When a PbMgS₂(100) slab (space group #12) (22.5 Å thick) is calculated with r2SCAN+rVV10, the ionization energy is 4.56 eV.
We ran HISS+SOC on an AlGa₄InSb₆(010) slab (space group #8) (13.1 Å thick) and found that its ionization energy is 5.07 eV.
When an AlCdCuS₃(010) slab (space group #8) (5.7 Å thick) is calculated with r2SCAN+D3(BJ)-ATM, the ionization energy is 5.28 eV.
When the (100) surface of KGaPo2 (space group I4/mcm) (8.7 Å film) is calculated with PBEsol, the ionization energy is 4.97 eV.
When a PdKCsH₂(110) slab (space group #107) (12.0 Å thick) is calculated with LDA, the ionization energy is 3.32 eV.
When a neutral Se-on-Ga antisite (Se_Ga) (next to 1 Ga, 1 S and 2 Se) in a sheet of ordered GaSe₀.₅S₀.₅ (supercell of 32 atoms) is calculated with PBEsol (remark: doubtful), the ionization energy is 5.46 eV.
We ran r2SCAN+D3(BJ) on a hafnium monosulfide(110) slab (space group #109) (17.9 Å thick) and found that its ionization energy is 2.88 eV.
We ran PBEsol on an In₃AsSSe₂(100) slab (space group #31) (4.1 Å thick) and found that its ionization energy is 5.59 eV.